With optB88-vdW//r²SCAN+rVV10, we obtain for the reaction C4H12NSi* → CH3* + C3H9NSi* at a full inhibitor layer of bis(dimethylamino)dimethylsilane (bound by SiMe2(NMe2)2 → SiC4H12N* + C2H6N*; 1.1 per nm²) on clean TiN(100) (1.78 nm² periodic slab model) (remark: r2SCAN+rVV10 missed its lab check on layers' densities and losses; the products may lie far above their lowest places) a reaction energy with products adsorbed of 1.44 eV. With transition-state theory on optB88-vdW//r²SCAN+rVV10, we obtain for the reaction C2H5O* + H2O → EtOH + OH* at a full inhibitor layer of ethanol (bound by EtOH → C2H5O* + ½ H2; 4.2 per nm²) on Pt (111), bare (1.67 nm² surface unit cell, gas-phase pressure of 10 Pa) (remark: r2SCAN+rVV10 missed its lab check on layers' densities and losses; other bonds change too) a kB T² d ln k/dT for the reaction from the adsorbed state at 250 °C of 1.31 eV, a log k (base 10, k in s⁻¹) for the surface reaction from the adsorbed state at 250 °C of 0.7, a log10(k_−1/s⁻¹) for the reverse step at 250 °C of 4.6, an Ea,des of the gaseous product at 250 °C (Arrhenius) of 0.75 eV, a log10 k_des (k_des in s⁻¹) for the gaseous product at 250 °C of 9.7 and a log10 of the reaction probability per impingement at T = 250 °C of -9.9. With transition-state theory on r²SCAN+rVV10, we obtain for the reaction [C8H18O3P]* + MoCl5 → Cl* + [C8H18O3P]MoCl4* at a full inhibitor layer of octylphosphonic acid (bound by OctPO3H2 → PC8H18O3* + ½ H2; 5.4 per nm²), less one molecule per cell, on W (110), bare (1.48 nm² surface unit cell, gas-phase pressure of 10 Pa) (remark: not checked against measurements; from a constrained structure, not a true saddle; the adsorbed precursor is ionized, so this holds only at about one per cell; the reference layer relaxed to a lower form; with estimated vibrations) a log10 of the forward rate per site in s⁻¹ at 400 °C, ignoring the reverse reaction of 4.1. With transition-state theory on rev-vdW-DF2//r²SCAN+rVV10, we obtain for the reaction Ru(PhEt)* + H2 → Ru(H2)* + PhEt on amorphous WO3 with 4.1 OH per nm² (a model of tungsten's native oxide), carrying the product of Ru(PhEt)(Et-chd) → Ru(PhEt)* + Et-chd (1.46 nm² cell, gas at 10 Pa) (remark: not checked against measurements; a lower path may exist; a spin crossing wasn't calculated; its electronic state is in doubt; one patch of a glass that a learned potential made; the precursor's own reaction is doubtful; the products lie above the transition state; the saddle covers only an earlier part of the step) a kB T² d ln k/dT for the reaction from the adsorbed state at 250 °C of 0.44 eV, a log k (base 10, k in s⁻¹) for the surface reaction from the adsorbed state at 250 °C of 8.2 and a log10 of the reaction probability per impingement at T = 250 °C of -17.7.